{"compound": "Sn-substituted Pca2₁ ZrO2, 6.25% of cation sites", "system": "biaxially strained (-2%) (111) film, one Zr30Sn2O64 special quasi-random supercell, monodomain state, direction 1 the long axis and direction 3 the polar axis, with P measured from fluorite", "method": "LDA", "remark": "not checked against measurements", "C44 [GPa]": 90, "C55 [GPa]": 100, "C66 [GPa]": 138}
{"compound": "polar o-ZrO2 co-doped with cation-site V (6.25%) and anion-site N (3.12%)", "system": "zero stress, single Zr30V2O62N2 SQS, single domain, axis 1 ∥ long axis, axis 3 ∥ P (fluorite reference)", "method": "PBEsol", "remark": "not checked against measurements", "C44 [GPa]": 75, "C55 [GPa]": 69, "C66 [GPa]": 107}
{"compound": "polar o-HfO2 co-doped with cation-site Sc (6.25%) and anion-site H (3.12%)", "system": "zero stress, single Hf30Sc2O62H2 SQS, single domain, axis 1 ∥ long axis, axis 3 ∥ P (fluorite reference)", "method": "HSE06", "remark": "not checked against measurements", "C44 [GPa]": 94, "C55 [GPa]": 89, "C66 [GPa]": 128}
{"compound": "cation-codoped polar orthorhombic HfO2 containing Sr (3.12% of cation sites) and Nb (6.25% of cation sites)", "system": "zero stress, single Hf29Nb2SrO64 SQS, single domain, axis 1 ∥ long axis, axis 3 ∥ P (fluorite reference)", "method": "LDA", "remark": "not checked against measurements", "C44 [GPa]": 92, "C55 [GPa]": 97, "C66 [GPa]": 138}